First-principles data

Compound; System; Method; Remark; Result
Ge_Si defect 5.0 Å beneath the Ni/Si-terminated (010) surface of NiSi; axes b < a < c; RPBE on rescaled rev-vdW-DF2 geometries; the same calculation in rev-vdW-DF2 missed its lab check on pure metals; formation energy of substitutional Ge on the Si site (referenced to the elemental solids) 0.52 eV
Ru substituted at the Ta position in non-crystalline Ta40W35Si25; mean over sites; RPBE on r²SCAN geometries; "not checked against measurements; a learned potential made the glass; only 2 sites gave a value"; site-substitution energy against elemental bulk Ru and Ta -0.02 eV
Ru_Ti in TiSi2(131) (C54 phase, Si/Ti termination, site depth 4.6 Å); axes a < b < c; RPBE on rescaled rev-vdW-DF2 geometries; the same calculation in rev-vdW-DF2 missed its lab check on pure metals; formation energy of substitutional Ru on the Ti site (referenced to the elemental solids) 0.24 eV
Ga in place of one Mo atom 1.4 Å below the Mo(100) surface; -; r²SCAN+rVV10 on rescaled rev-vdW-DF2 geometries; the same calculation in rev-vdW-DF2 missed its lab check on pure metals; substitution energy of Ga for Mo (Ga referenced to gas-phase GaH3 minus 3/2 H2, Mo to solid Mo) -1.22 eV
substitutional B on one Si site 4.4 Å below the Si-terminated (112) surface of tetragonal MoSi2; -; RPBE on rescaled rev-vdW-DF2 geometries; the same calculation in rev-vdW-DF2 missed its lab check on pure metals; substitution energy of B for Si (B referenced to gas-phase BH3 minus 3/2 H2, Si to solid Si) 0.97 eV
Br_Ru in the outermost atomic layer of Ru(10-10); Br relaxes off the site; BEEF-vdW on rescaled rev-vdW-DF2 geometries; "the same calculation in rev-vdW-DF2 missed its lab check on pure metals; metastable, as the impurity lies lower away from the site"; "Br-for-Ru substitutional energy with μ(Br) = E(HBr, gas) − ½E(H2, gas) and μ(Ru) = E(solid Ru) per atom -0.75 eV; segregation energy ΔE_seg referenced to a like site 4.6 Å beneath the surface (negative values favour this site) -5.19 eV"
W in place of one Rh atom in the top plane of the Rh(100) surface; -; r²SCAN+rVV10 on rescaled rev-vdW-DF2 geometries; the same calculation in rev-vdW-DF2 missed its lab check on pure metals; "formation energy of substitutional W on the Rh site (referenced to the elemental solids) -0.08 eV; segregation energy ΔE_seg referenced to a like site 3.7 Å beneath the surface (negative values favour this site) 0.76 eV"
substitutional I on one Al site 5.7 Å below the Al-terminated NiAl(100) surface; -; r²SCAN+rVV10 on rescaled rev-vdW-DF2 geometries; "the same calculation in rev-vdW-DF2 missed its lab check on pure metals; the clean slab may be magnetic"; I-for-Al substitutional energy with μ(I) = E(HI, gas) − ½E(H2, gas) and μ(Al) = E(solid Al) per atom 5.28 eV
C_Ru defect 4.2 Å beneath the Al/Ru-terminated (110) surface of RuAl; C relaxes off the site; BEEF-vdW on rescaled rev-vdW-DF2 geometries; the same calculation in rev-vdW-DF2 missed its lab check on pure metals; formation energy of substitutional C at the Ru site with respect to CH4(g) − 2 H2(g) and Ru(s) 4.26 eV
Sc in place of one Ir atom in the top plane of the Ir(111) surface; -; rev-vdW-DF2; this method missed its lab check on pure metals; "formation energy of substitutional Sc on the Ir site (referenced to the elemental solids) -2.82 eV; segregation energy ΔE_seg referenced to a like site 4.4 Å beneath the surface (negative values favour this site) -0.71 eV"
Br substituting for one Al atom at a depth of 4.1 Å in Al/Co-terminated CoAl(110); -; BEEF-vdW on rescaled rev-vdW-DF2 geometries; the same calculation in rev-vdW-DF2 missed its lab check on pure metals; Br-for-Al substitutional energy with μ(Br) = E(HBr, gas) − ½E(H2, gas) and μ(Al) = E(solid Al) per atom 5.75 eV
I_Si in CoSi2(111) (Si-terminated, top-plane site); I relaxes off the site; rev-vdW-DF2; "this method missed its lab check on pure metals; the thin clean slab is slightly more stable with its upper planes slid"; "I-for-Si substitutional energy with μ(I) = E(HI, gas) − ½E(H2, gas) and μ(Si) = E(solid Si) per atom -0.81 eV; segregation energy ΔE_seg referenced to a like site 6.1 Å beneath the surface (negative values favour this site) -4.10 eV"
Ga_Cu in the outermost atomic layer of Cu(100); -; r²SCAN+rVV10 on rescaled rev-vdW-DF2 geometries; the same calculation in rev-vdW-DF2 missed its lab check on pure metals; "substitution energy of Ga for Cu (Ga referenced to gas-phase GaH3 minus 3/2 H2, Cu to solid Cu) -2.37 eV; segregation energy ΔE_seg referenced to a like site 5.4 Å beneath the surface (negative values favour this site) -0.39 eV"
Hf_W in W(100) (site depth 1.5 Å); -; BEEF-vdW on rescaled rev-vdW-DF2 geometries; the same calculation in rev-vdW-DF2 missed its lab check on pure metals; "formation energy of substitutional Hf on the W site (referenced to the elemental solids) 0.14 eV; segregation energy ΔE_seg referenced to a like site 4.6 Å beneath the surface (negative values favour this site) -0.07 eV"
As in place of one N atom 4.3 Å below the TiN(100) surface; -; RPBE on rescaled rev-vdW-DF2 geometries; "the same calculation in rev-vdW-DF2 missed its lab check on pure metals; run without spin, though it may be magnetic"; substitution energy (As taken from gaseous AsH3 minus 3/2 H2, N returned to gaseous NH3 minus 3/2 H2) 4.45 eV
substitutional Br at a top-layer Al site of the Al/Ir-terminated IrAl(110) surface; Br relaxes off the site; rev-vdW-DF2; this method missed its lab check on pure metals; "Br-for-Al substitutional energy with μ(Br) = E(HBr, gas) − ½E(H2, gas) and μ(Al) = E(solid Al) per atom 1.56 eV; segregation energy ΔE_seg referenced to a like site 4.4 Å beneath the surface (negative values favour this site) -5.35 eV"